Simulation summary

Q: What does r²SCAN+rVV10 give for N adatom on clean Nb(110) (coverage 0.81 per nm²) (remark: this method missed its lab check)?
A: The E<sub>ad</sub> (negative values indicate attraction to the surface) is -7.73 eV and the ΔE<sub>ads</sub> relative to ½ N<sub>2</sub>(g) is -2.93 eV.

Q: What does ωB97M-V//r²SCAN+rVV10 give for O<sub>2</sub> adsorption on fluorinated bixbyite In<sub>2</sub>O<sub>3</sub>(111), F coverage 10.1 nm⁻² (coverage 0.56 per nm², intact) (remark: not checked against measurements; one of several forms of this termination)?
A: The E<sub>ad</sub> (negative values indicate attraction to the surface) is -0.26 eV.

Q: What does vdW-DF2 give for SiH2Cl2 adsorbed on bare RuO2(110) (coverage 0.85 per nm², intact) (remark: the same calculation in r2SCAN+rVV10 missed its lab check; at best metastable, as a reacted form is lower in r2SCAN+rVV10)?
A: The E<sub>ad</sub> (negative values indicate attraction to the surface) is -1.01 eV.

Q: What does optB88-vdW//rev-vdW-DF2 give for Al(Me-amd)(CH3)2 adsorbed on Al-terminated NiAl(100) (Me-amd: N,N'-dimethylacetamidinate) (remark: the same calculation in rev-vdW-DF2 missed its lab check; some starts fell apart, so it may be short-lived)?
A: The adsorption energy, with more negative values meaning stronger binding is -3.16 eV and the reaction energy to form it from solid aluminum and gaseous CH<sub>4</sub>, NH<sub>3</sub> and H<sub>2</sub> is 1.13 eV.

Q: What does RPBE//rev-vdW-DF2 give for NO on Rh(111) at an initial Cp coverage of 1.9 nm⁻² (1.57 nm² cell) (remark: the same calculation in rev-vdW-DF2 missed its lab check on clean surfaces)?
A: The adsorption energy, with more negative values meaning stronger binding is -2.02 eV.

Q: What does rev-vdW-DF2 give for Mo((CH3)3CN)2Cl2 adsorbed on Mo(110) precovered with 11.4 Si per nm² (1.75 nm² cell) (remark: this method missed its lab check on clean surfaces; the surface itself rearranges; an adsorbed state may be short-lived)?
A: The adsorption energy, with more negative values meaning stronger binding is -2.53 eV.

Q: What does optB88-vdW//rev-vdW-DF2 give for C2H6 adsorbed on Al-terminated Ni2Al3(10-11) (remark: the same calculation in rev-vdW-DF2 missed its lab check)?
A: The adsorption energy, with more negative values meaning stronger binding is -0.27 eV and the formation energy w.r.t. CH<sub>4</sub>(g) + H<sub>2</sub>(g) is 0.44 eV.

Task: estimate the RPBE-D3//r²SCAN+rVV10 result for Cr(CO)<sub>6</sub>(ads) on bare monoclinic-phase HfO<sub>2</sub>(-111) (coverage 0.76 per nm², intact) (remark: not checked against measurements).
Answer: E<sub>ad</sub> (negative values indicate attraction to the surface) -0.62 eV

Task: estimate the RPBE//rev-vdW-DF2 result for cyclic CH<sub>2</sub>CH<sub>2</sub>CH<sub>2</sub>CH<sub>2</sub>CH<sub>2</sub> adsorbed on the Ir(100) surface (remark: the same calculation in rev-vdW-DF2 missed its lab check).
Answer: adsorption energy, with more negative values meaning stronger binding 0.30 eV and formation energy w.r.t. CH<sub>4</sub>(g) + H<sub>2</sub>(g) 4.40 eV

Task: estimate the ωB97M-V//r²SCAN+rVV10 result for WCl<sub>5</sub> on defective single-layer MoS<sub>2</sub> (unsupported), with 1 in 16 S sites of the top S layer vacant (coverage 0.72 per nm², intact) (remark: not checked against measurements; at best metastable, as a reacted form is lower in r2SCAN+rVV10).
Answer: E<sub>ad</sub> (negative values indicate attraction to the surface) -0.69 eV

Q: What does RPBE//rev-vdW-DF2 give for SiHCl3 adsorbed on Ru/Si-terminated CsCl-type RuSi(110) precovered with 16.5 Ru per nm² (0.97 nm² cell) (remark: the same calculation in rev-vdW-DF2 missed its lab check on clean surfaces; the program warned about an electronic state; an adsorbed state may be short-lived; it may split as it lands)?
A: The adsorption energy, with more negative values meaning stronger binding is 0.37 eV.

Task: estimate the rev-vdW-DF2 result for Ru(C2H5)Cp(CO)2 adsorbed on Ru(10-15) precovered with 1.8 (Cp) per nm² (1.69 nm² cell) (remark: this method missed its lab check on clean surfaces).
Answer: adsorption energy, with more negative values meaning stronger binding -3.13 eV